Simulation summary

- RuSi in #221, Br at a vacancy trap on the Si sublattice: r2SCAN+rVV10 on rescaled r2SCAN geometries (remark: not checked against measurements; the small cell strains the interstitial, raising its energy) log10 of the vacancies per host atom needed to trap half of the Br (100 °C) -82.0, log10 of the vacancies per host atom needed to trap half of the Br (400 °C) -45.3, log10 of the vacancies per host atom needed to trap half of the Br (800 °C) -28.1
- IrSi in #62, Br at a vacancy trap on the Si sublattice: PBEsol on rescaled r2SCAN geometries (remark: not checked against measurements; the lowest interstitial has a host atom off its site, which may take a high barrier to reach; the small cell strains the interstitial, raising its energy) log10 of the vacancies per host atom needed to trap half of the Br (100 °C) -71.7, log10 of the vacancies per host atom needed to trap half of the Br (400 °C) -39.7, log10 of the vacancies per host atom needed to trap half of the Br (800 °C) -24.8